DFT results

We ran r2SCAN+rVV10 on the reaction Si-H* + MoOCl4 → Si-(MoOCl4·H)* on Si(100)-(2×1) with H-Si-Si-H surface dimers (one H per dimer atom) (1.18 nm² cell) (remark: this method missed its lab check on barriers) and found that its transition-state energy relative to the separated reactants is -0.08 eV.

When the complex formed by a native oxygen interstitial and a native oxygen interstitial (O(i)–O(i)) in monoclinic ZrO2 (charge +1, spin 1/2, about C1 symmetry, nucleus: O with 1 O at 1.36 Å and 3 Zr at 2.22 to 2.83 Å, part of the defect and with the most spin) is calculated with HSE06, the ¹⁷O hyperfine coupling (Axx + Ayy + Azz)/3 is -47.5 MHz, the ¹⁷O axial hyperfine parameter b with A∥ = a + 2b is -106 MHz, the net spin within the atom's Voronoi cell is 0.574 electrons, the integrated s spin density inside the atomic PAW sphere is 0.010 electrons and the local p-channel spin population (PAW-sphere projection) is 0.520 electrons.

We ran ωB97M-V//ωB97X-D3(BJ) on the gas-phase dissociation IrCp(CO)2⁺ → IrCp(CO) + CO⁺ (remark: not checked against measurements; a ground state's spin is unsure) and found that its 0 K dissociation energy is 9.67 eV.

When the gas-phase ion-pair formation e⁻ + C3F8 → i-C3F7⁺ + F⁻ + e⁻ (parent molecule: octafluoropropane) is calculated with ωB97M-V//ωB97X-D3(BJ) (remark: not checked against measurements), the thermodynamic threshold energy at 0 K is 11.58 eV.

We ran HSE06 + a hydrogenic model with r2SCAN's band mass on Cl on S's site in wurtzite CdS in P63mc (remark: this method missed its lab check) and found that its (1+/0) charge transition level above the VBM is 2.20 eV and its (1+/0) charge transition level below the CBM is 0.03 eV. In the lab, CdS (P63mc) shows a defect level below the conduction band of 0.03 eV (single crystal, for Cl, donor) and a defect level below the conduction band of 0.03 eV (for Cl, donor, on S site).

When a Zn atom (bonded to 4 O at 1.89 to 2.06 Å) (the lower in coupling of 2 such) in InGaZnO4 (amorphous, quench rate = 3 K/ps) (defect-free, quenched sample 4) is calculated with r2SCAN with semicore states (remark: such values missed their lab check; a learned potential made the glass), the nuclear quadrupole coupling constant C_Q of ⁶⁷Zn is -22.5 MHz.

When the gas-phase dissociative electron attachment e⁻ + SnMe2F2 → SnMe2F⁻ + F is calculated with ωB97M-V//ωB97X-D3(BJ) (remark: not checked against measurements), the thermodynamic threshold energy at 0 K is 3.07 eV.

When O on N's site in a stack of amorphous SiO2 between TaN(001) electrodes with 4.0 more O per nm² (3.5 Å inside the electrode from interface 2, at a site bonded to 6 Ta, 8.0×10¹³ per cm²) is calculated with r2SCAN (remark: one site in one model; the defect moves or rebonds away from this site), the nearest-neighbour distance of the O atom (O–Ta) is 1.95 angstrom and the Bader charge on O is -1.31 e.

When the reaction OH* + EtSH → SEt* + H2O (surface group's replacement) on amorphous SiO2 with 4.1 OH per nm² (1.45 nm² cell) is calculated with transition-state theory on ωB97M-V//r2SCAN+rVV10 (remark: not checked against measurements; one patch of a glass that a learned potential made), the log10 of the reaction rate per free site in s⁻¹ from the gas at 1 Torr and 100 °C is -17.4, the log10 of the reaction rate per free site in s⁻¹ from the gas at 1 Torr and 200 °C is -13.7, the log10 of the reaction rate per free site in s⁻¹ from the gas at 1 Torr and 300 °C is -11.2, the log10 of the reaction rate per free site in s⁻¹ from the gas at 1 Torr and 400 °C is -9.5, the log₁₀ of the first-order rate constant for reaction from the adsorbed state, in s⁻¹, at 100 °C is -14.8 and the log₁₀ of the first-order rate constant for reaction from the adsorbed state, in s⁻¹, at 200 °C is -9.2.

When gaseous CFI3 (name: fluorotriiodomethane) is calculated with r2SCAN-D4//ωB97X-D3(BJ) (remark: this method's mean absolute error is over its lab check's limit), the vertical ionization energy is 8.77 eV.

We ran PBE0-D3(BJ)//ωB97X-D3(BJ) on the gas-phase dissociative ionization e⁻ + GaCl2(OMe) → GaCl(OMe)⁺ + Cl + 2 e⁻ (remark: not checked against measurements) and found that its thermodynamic threshold energy at 0 K is 11.95 eV.

We ran ωB97M-V/SMD//B3LYP-D4 on the third transition state (TS3) in the mechanism by which HF breaks the In–P bond of In(OH)2(H2O)-PH2 (a cluster representing InP) in water (no further explicit waters, etchant at 1 mol/L, a path on which the metal first binds the new group; at this point: In-P breaks) and found that its In–P(leaving group) Wiberg bond index is 0.11, its intrinsic atomic orbital (IAO) charge on the In center is 1.66 e and its IAO atomic charge on the departing P atom is 0.07 e.

When the reaction Hf(OtBu)4 → C16H35HfO4* + H* (by C-H scission; Hf(OtBu)4 = tetrakis(tert-butoxo)hafnium) on bare Pt(111) (1.67 nm² cell) is calculated with r2SCAN+rVV10 (remark: its electronic state is in doubt), the C–H separation at the saddle point for the bond that breaks is 1.53 angstrom, the lower bound on the saddle-point imaginary frequency is 884 1/cm and the zero-point energy of the transition state less that of the separated reactants is -0.20 eV.

When the gas-phase reaction SiCl3I → SiCl3 + I is calculated with r2SCAN+rVV10//PBE0-D3(BJ), the ΔrH(298 K) is 285.8 kJ/mol.

When the band of the antisymmetric N-H stretch of hydrogen-bonded NH2 bonded to Si (the lower in wavenumber of 2 such; 3 modes per cell) at the reacting site after the step N-MoF5* + N2H4 → N-MoF4(NHNH2)* + HF (earlier: MoF6 binds at N-H and loses F as HF; one surface proton had also moved) on (0001) surface of β-Si3N4 bearing 6.0 NH2 and 6.0 NH per square nanometer (1.5 nm² cell) is calculated with r2SCAN+rVV10 (remark: such values missed their lab check in r2SCAN+rVV10; the product may have lower forms), the ω_harm (lowest mode of the band) is 3556 1/cm and the maximum harmonic wavenumber among the band's modes is 3575 1/cm.

We ran rev-vdW-DF2//r2SCAN+rVV10 on the removal of one surface atom as AlCl3(g) on AlN(10-10), with one NH2 on each top Al and one H on each top N, after adsorbing 6.5 HCl per nm² (0.93 nm² cell) (remark: not checked against measurements; an upper bound) and found that its ΔE_removal at the most favorable site found, with any ligands drawn from the surface is 5.79 eV.

We ran r2SCAN+rVV10 on NMe3 adsorbed on Mo(110), with half a layer of O in threefold hollows (2×1) (coverage 0.89 per nm², intact) and found that its Bader charge on the adsorbate (net, positive for electron loss) is 0.12 e and its adsorbate-induced work function change is -0.98 eV.

We ran HSE06 on polar orthorhombic (Pca21) ZrO2 with Y on 6.25% of the cation sites and compensating vacancies on 1.56% of the O sites, with the dopants filling adjacent cation planes in turn, normal to the polar phase's b axis (stress-free, Zr30Y2O63 cell, single domain, axis 1 the long one and 3 along the polarization as counted from fluorite) (remark: not checked against measurements) and found that its stiffness coefficient C44 is 83 GPa, its stiffness coefficient C55 is 69 GPa and its stiffness coefficient C66 is 107 GPa.

We ran r2SCAN+rVV10 on W(CO)6 adsorbed on a bare NiAl(110) slab (coverage 1.08 per nm², reacted: split into WC5O5 (on Al and Ni) and CO (on Ni), 1 W-C bond opened) (remark: this method missed its lab check; other products may be lower) and found that its E_ads for reactive adsorption from the gas phase (negative if exothermic) is -1.93 eV.

We ran optB88-vdW//rev-vdW-DF2 on the reaction SiFI* → SiF* + I* on Ni/Si-terminated NiSi(010) (axes b < a < c) (remark: not checked against measurements) and found that its ΔE_rxn (species adsorbed separately) is -0.29 eV.

When In on Ca's site in CaF2 in Fm-3m is calculated with r2SCAN with HSE06 band edges (remark: an unsure finite-size correction; the host's gap may be too narrow; this method missed its lab check), the (1−/3−) charge transition level above the VBM is 9.14 eV and the (1−/3−) charge transition level below the CBM is 0.31 eV.

We ran PBEsol on r2SCAN geometries on the recoil ejection of Al from the surface of pristine aluminum (100) surface (kick 50° from the outward normal at a random open azimuth to the Al atom, which has 8 Al-Al bonds to the surface and is outermost, 1.27 nm² cell at 0 K) (remark: the same calculation in r2SCAN missed its lab check on differences between elements' cohesive energies) and found that its neutral Al removal energy at frozen geometry is 4.42 eV.

When adsorbed cyclo-CH2CH2CH2CH2CH2CH2 on the (10-15) surface of ruthenium is calculated with detailed balance with unit sticking on r2SCAN+rVV10//rev-vdW-DF2 (remark: the same calculation in rev-vdW-DF2 missed its lab check on binding energies), the log10 k_des(200 °C) in s⁻¹ is 4.5, the log10 k_des(300 °C) in s⁻¹ is 6.4 and the log10 k_des(400 °C) in s⁻¹ is 7.7.

When the reaction AlCpCl* → AlCl* + (Cp)* on Al-terminated θ-CuAl2(001) is calculated with harmonic transition-state theory on RPBE//rev-vdW-DF2 (remark: no saddle was found on the path), the 200 °C forward rate constant, log10(k/s⁻¹) is 8.0, the 300 °C forward rate constant, log10(k/s⁻¹) is 8.8, the 400 °C forward rate constant, log10(k/s⁻¹) is 9.3 and the log10 of the reverse rate coefficient in s⁻¹ per surface site at 300 °C, for unit coverages of the reacting species is 10.9.